We ran HISS on an O vacancy near the interface of amorphous ZrO2 on amorphous Al2O3 (1.7 Å into the amorphous ZrO2 from interface 2, at a site bonded to 1 Al + 2 Zr) (remark: one site in one model; a nearby site is lower; a lower state of another sort isn't counted; includes a wider rearrangement of the stack; the carrier is trapped on other atoms nearby; not converged with the cell's size; a lower structure may be missing; the same calculation in HSE06 missed its lab check) and found that its transition level above valence band of amorphous ZrO2 (+2/+1) is 4.66 eV.